compound	space group	method	result
Zr4PdPt3Ge4	Pm	PET-OMat-S (machine-learned potential)	volume 17.4 Å³ per atom
Cd2Pb3S3Se2	Imm2, No. 44	LDA (VWN)	electron effective mass 0.72 electron masses
Re6IrCo	P4/mmm	DFT (r2SCAN)	density 20.18 g/cm³; mean distance to the nearest neighbour 2.663 Å; lattice constant a 5.428 Å; lattice constant c 3.820 Å; mean distance from the Re site to its 12 nearest neighbours 2.710 Å
GdAgOSe	P4/nmm, No. 129	hybrid DFT (HSE06)	theoretical band gap 1.93 eV
Ba2VO4	I4/mmm	DFT (r2SCAN)	formation energy -2.95 eV per atom
Ti8Ir3Cu5	P4mm	DFT (r2SCAN)	density 9.134 g/cm³; mean distance to the nearest neighbour 2.585 Å; lattice constant a 4.422 Å; lattice constant c 11.87 Å; mean distance from the Ir site to its 14 nearest neighbours 2.820 Å
Ni12AlSb3	P4/mmm	hybrid DFT (HSE06)	formation energy -0.22 eV per atom
H2Zn2O3	P-3m1, No. 164	rev-vdW-DF2	theoretical smallest direct gap 1.583 eV